{"formula": "SrAsH", "sg": "P2_1/m, monoclinic", "case": "+1.6% isotropic strain within the (010) plane", "xc": "hybrid DFT (HSE06)", "theoretical bandgap energy [eV]": 1.22}